According to transition-state theory on optB88-vdW//r2SCAN+rVV10 (no better than guessing on published processes), the initial uptake of RuO4 with no inhibitor on clean Ru(0001) vs. amorphous TiO2 with 4.1 OH/nm² (precursor partial pressure 10 Pa) (remark: r2SCAN+rVV10 missed its lab check on sticking probabilities; first steps on ideal surfaces, not a film's selectivity; one patch of a glass that a learned potential made; the limits are for a further step that takes 1 s or no time; this approach missed its lab check on selectivity; uptake on Ru(0001) may be too high) has a lower bound on log10 of the ratio of uptake rates, Ru(0001) to TiO2, at 150 °C of 12.0, a lower bound on log10 of the ratio of uptake rates, Ru(0001) to TiO2, at 250 °C of 10.6, a lower bound on log10 of the ratio of uptake rates, Ru(0001) to TiO2, at 350 °C of 9.7, an upper end of the range of log10(rate on Ru(0001) / rate on TiO2) for uptake at 150 °C of 20.5, an upper end of the range of log10(rate on Ru(0001) / rate on TiO2) for uptake at 250 °C of 20.0 and an upper end of the range of log10(rate on Ru(0001) / rate on TiO2) for uptake at 350 °C of 19.6.
According to DD-RSH-CAM, the point defect K_{i} in low quartz (silica) (remark: a lower state may be missing; the host's gap may be too wide; this method missed its lab check) has an E(0/+) - E_VBM of 10.02 eV and an E_CBM - E(0/+) of 0.90 eV.
At the r2SCAN-D4//rev-vdW-DF2 level, ZrCl4(s) (chain-type crystal, SG P2/c, 2 f.u./primitive cell) (remark: the same calculation in rev-vdW-DF2 missed its lab check on differences between like compounds; melting and decomposition are ignored) shows a log10 of the vapor pressure in Pa at 25 °C of -0.6, a log10 of the vapor pressure in Pa at 75 °C of 1.6, a log10 of the vapor pressure in Pa at 125 °C of 3.2, a log10 of the vapor pressure in Pa at 175 °C of 4.5 and a T_sub(P_vap = 1 Torr) of 364 K.
At the DFT (LDA) level, wurtzite AlN doped with 33.3% In on the cation sites ((0001) film, -1% epitaxial strain, one Al32In16N48 SQS supercell, single-domain state) (remark: not checked against measurements) shows a piezoelectric coefficient e33 of 1.19 C m⁻², a piezoelectric coefficient e31 of -0.69 C m⁻², a piezoelectric coefficient e15 of -0.48 C m⁻² and a clamped-film piezoelectric coefficient e31,f of -1.06 C m⁻².
According to DFT-r2SCAN, an O atom (bonded to 1 In, 1 Ga and 1 Zn; 3.86 Å from the defect) at an O vacancy (charge 0; the missing O was bonded to 4 In; nearest metals In at 1.9 Å, In at 2.2 Å, In at 2.6 Å, In at 2.7 Å and Zn at 3.2 Å) in amorphous In-Ga-Zn-O (In:Ga:Zn = 2:1:1) (remark: such values missed their lab check; a learned potential made the glass) has a NQCC C_Q for ¹⁷O of 3.91 MHz and a quadrupolar asymmetry parameter ηQ of 0.71.
According to PBEsol (partly with r2SCAN force constants) + T-matrix and Boltzmann transport, the point defect F_{Si} in silicon (Si) (defect charge +1, F in a relaxed off-site position, scattering by free carriers excluded) (remark: the same calculation in r2SCAN missed its lab check on dopants that give free carriers; from a small supercell, whose images affect the defect strongly; rough, as an atom is too loosely held to be harmonic) has a κ_lat(300 K) at a defect concentration of 1×10¹⁷ cm⁻³ of 129 W/m·K, a κL at 300 K with 1 × 10¹⁸ defects/cm³ of 117 W/m·K, a lattice thermal conductivity κl (300 K, 1e19 defects/cm³) of 81.7 W/m·K and a lattice thermal conductivity at 300 K for a defect concentration of 1 × 10²⁰ cm⁻³ of 36.6 W/m·K.
According to PBEsol ΔSCF on r2SCAN+rVV10 geometries, a C atom (bonded to 3 H and C; one of 3 alike) of gaseous triethylamine (NEt3) (gas phase, single molecule) has a C 1s CEBE (vs. vacuum, calibrated to one measured line) of 290.40 eV and a ΔBE(C 1s) vs. gas-phase CH4 (reference C bonded to 4 H) of -0.44 eV.
According to scalar-relativistic Hartree-Fock, the Li–Sc pair (neutral atoms, isolated) (lowest electronic state found, relative to the separated-atom limit) (remark: not checked against measurements) has an E_int at R = 1.3 Å of 7.702 eV, an E_int at R = 1.4 Å of 5.708 eV, an E_int at R = 1.5 Å of 4.392 eV, an E_int at R = 1.6 Å of 3.481 eV, an E_int at R = 1.8 Å of 2.293 eV and an E_int at R = 2 Å of 1.517 eV.
According to harmonic transition-state theory on r2SCAN+rVV10//rev-vdW-DF2, the bond-breaking step that turns adsorbed SiFN(CH3)2 into adsorbed SiN(CH3)2 plus fluorine adatom on Ni/Si-terminated NiSi(111) (remark: the same calculation in rev-vdW-DF2 missed its lab check on barriers; the surface itself rearranges) has a 200 °C forward rate constant, log10(k/s⁻¹) of 2.6, a 300 °C forward rate constant, log10(k/s⁻¹) of 4.5 and a 400 °C forward rate constant, log10(k/s⁻¹) of 5.9.
At the LAK ΔSCF on r2SCAN geometries level, an In atom (neighbours O at 2.08, 2.10, 2.12 and 2.12 Å; H at 1.82 Å; nearest metal In at 3.08 Å; 1.82 Å from the defect) at interstitial H (charge -1; as H on metal; nearest metals In at 1.8 Å, In at 1.9 Å, Zn at 2.2 Å, Zn at 2.9 Å and Zn at 3.2 Å) in amorphous In-Ga-Zn-O (In:Ga:Zn = 1:1:2) (remark: not checked against measurements; a learned potential made the glass; usually not the lowest form at this charge; includes a lasting rearrangement of the glass; without the cell's charged background, about 0.2 eV higher per unit of positive charge) shows a XPS chemical shift ΔEb of the In 3d level relative to its mean in the defect-free film of -0.51 eV.
According to optB88-vdW//rev-vdW-DF2, the reaction CO2* → CO* + O* on Mo(110) precovered with 5.3 C per nm² (1.12 nm² cell) (remark: the same calculation in rev-vdW-DF2 missed its lab check on clean surfaces' barriers; the surface itself rearranges; the layer rearranges into a lower form than its reference; the layer has a lower arrangement that the search missed) has an Ea,rev (from separately adsorbed products) of 1.82 eV.
At the ωB97M-V//ωB97X-D3(BJ) level, the gas-phase dissociative ionization e⁻ + WOCl4(NCMe) → WOCl4 + MeCN⁺ + 2 e⁻ (NCMe: acetonitrile) (remark: not checked against measurements) shows a thermochemical onset at 0 K of 12.57 eV.
At the DFT-r2SCAN level, the point defect Hf_{Ga} in α-gallium(III) oxide (space group R-3c, #167) (in the q = +1 charge state) shows an on-site spring constant k_min of hafnium in the most compliant direction of 24.4 eV/Å², a Hf self-force constant in the principal direction of intermediate stiffness of 29.0 eV/Å² and a largest eigenvalue of the on-site force-constant matrix of Hf of 29.0 eV/Å².
At the optB88-vdW//rev-vdW-DF2 level, the elementary step CH3N(CH3)CH2C(CH2)O* + O* → CH3N(CH2)CH2C(CH2)O* + OH* on Cu(111) (remark: not checked against measurements) shows a surface reaction energy ΔE, each adsorbate in its own cell of 0.22 eV.
At the transition-state theory on rev-vdW-DF2//r2SCAN+rVV10 level, the reaction RuO4 → RuO4 (which only trades O with the surface, and is left with no bond to it) on amorphous MoO3 with 4.1 OH/nm² (model of the native oxide on Mo) (A = 1.46 nm², P = 10 Pa) (remark: this method missed its lab check on sticking probabilities; a product has no bond to the surface, and might desorb; an upper limit; from a constrained structure, not a true saddle; one patch of a glass that a learned potential made; the product can fall back, so it assumes a further step that takes 1 s; with estimated vibrations) shows a log10(net TOF / s⁻¹) at 150 °C, without competing reactions of -8.5, a log10(net TOF / s⁻¹) at 250 °C, without competing reactions of -9.1, a log10(net TOF / s⁻¹) at 350 °C, without competing reactions of -9.5 and a log10(net TOF / s⁻¹) at 450 °C, without competing reactions of -9.7.
According to ωB97M-V//PBE0-D3(BJ), gaseous [V(vinyl)4]2 (remark: a ground state's spin is unsure; a species has a lower, rearranged form) has a ground-spin-state multiplicity of 3.